DFT results

Q: What does HSE12s give for a (0001)-oriented surface of Ag2ZrCl6 (R-3) (11.7 Å film)?
A: The computed smallest valence-to-conduction band gap at the same k-point is 4.270 eV.

Q: What does r²SCAN give for a Mn substitutional on Mg in MgRu2Ge2 (I4/mmm) (1 in 5)?
A: The substitution energy E_sub is 0.85 eV.

Q: What does PET-OMAD-S (machine-learned potential) give for a neutral Ir-on-Ru antisite in MgRuIrGe (F-43m) (32-atom cell, from the pure elements)?
A: The ΔE_f is -0.29 eV.

Q: What does r2SCAN+SOC give for the (11-20) surface of Hf2AsP (R3m) (10.9 Å film) (remark: doubtful: it includes the strain energy of another functional's geometry)?
A: The surface formation energy is 1.87 J m-2.

Q: What does r²SCAN give for Ba2Sr8Mg (P4/mmm)?
A: The N(E) within ~0.4 eV of E_F is 1.436 states/eV per atom.

Q: What does PBEsol give for a (110)-oriented surface of VCr2Mn (F-43m) (4.0 Å film) (remark: doubtful)?
A: The N(E) within ~0.2 eV of E_F is 1.104 states/eV per atom, the electron spin polarization in an energy window around E_F is -9.55 % and the maximum local spin moment is 1.141 μB.

Q: What does HSE12s give for a (0001) film of NiCu2Al2 (about 10 Å thick (on the ordered crystal's own axes), with Mn for the outermost Al)?
A: The net magnetization is 1.98 Bohr magnetons per atom.

Task: estimate the r²SCAN result for Ca2PdPtIn12 (I4/mmm).
Answer: N(E) within ~0.4 eV of E_F 0.306 states/eV per atom and mixing enthalpy with respect to P4/mmm CaPdIn6 and P4/mmm CaPtIn6 1.099 meV/atom